Calculated properties

Formula & Symmetry & System & Method & Remark & Mean electron mass [electron masses] \\
\hline
InAlGa₂S₆ & Cm & -0.75% uniaxial strain along [010] & GGA-PBEsol & - & 0.18 \\
ZnSn5O6 & P4mm & - & AM05 & - & 0.35 \\
Ba₂PbSnO₆ & I4/m & at 6 GPa & GLLB-SC & - & 0.26 \\
WMo3S8 & Imm2 & - & GFN1-xTB (tight binding) & doubtful: it relaxed to a cell whose proportions differ from the given one's by over 8% & 0.83 \\
InGa2AlO6 & Cm & at 3 GPa & GGA-PBE & - & 0.24 \\
In₂GeSiO₇ & Cm & - & GGA-PBEsol & - & 0.29 \\
Zr₃SiO₈ & P2/m & at 10 GPa & vdW-DF-C09 & - & 0.71 \\
Al2B3N5 & C2 & +1.5% biaxial strain in the (001) plane & GGA-PBEsol & - & 0.40 \\
ordered AlP₀.₅As₀.₅ & R3m & +1.5% uniaxial strain along [0001] & LDA & - & 0.33 \\
Ba₃Sn₂As₄ & P2₁/c & +1.2% uniaxial strain along [001] & LDA & - & 0.55 \\
Cd2Zn2S3Se & P3m1 & - & r²SCAN & - & 0.16 \\
ordered WS₁.₇₅Se₀.₂₅ & Cm & - & GFN1-xTB (tight binding) & doubtful & 0.63 \\
SrSnTi2O6 & P4mm & - & PBE+U & doubtful & 0.75 \\
BaCdF4 & R-3m & - & rev-vdW-DF2 & - & 0.53 \\
In₂Ga₂AlN₅ & C222₁ & +1% uniaxial strain along [010], other dimensions held & TASK & - & 0.16 \\
InAlPAs & R3m & -1.5% biaxial strain in the (0001) plane, other dimensions held & LDA & - & 0.31 \\